r²SCAN gives the (001) surface of CuAl4 (Immm) (14.0 Å film) a workfunction of 4.0 eV.